Computed values

GaInCaO₄ in No. 91 by r2SCAN+U, scaled to measurement → energy of Mn²⁺'s emission from r2SCAN+U 1.61 eV
Cu₈NiGe₃ in No. 173, (101̄2)-oriented surface, no spin by r²SCAN → surface energy 1.29 J/m²
lithium tellurate in No. 91 by r²SCAN → electronic permittivity by r2SCAN 3.16
GeNb₂Te₄ in No. 14 by HSE → calculated band gap 0.20 eV